Calculated properties

When FeNiPt in P3112 is calculated with DFT (r2SCAN), the ρ_calc is 13.37 g cm⁻³, the formation energy with respect to competing phases is 53 meV atom⁻¹, the atomisation energy per atom is 5.22 eV per atom and the electronic density of states at the Fermi level N(EF) is 0.65 per eV per atom.
When Pd2Si in Pnma is calculated with DFT (r2SCAN), the spin polarization of the current (negative for minority spin) is 0.00 %, the minimum plasma frequency over all directions is 3.67 eV, the ħω_p (largest principal component) is 4.53 eV, the ρλ is 21.0 10⁻¹⁶ Ω m², the resistivity–mean free path product along the most favorable axis is 17.2 10⁻¹⁶ Ω m² and the highest ρλ among the transport axes is 29.7 10⁻¹⁶ Ω m².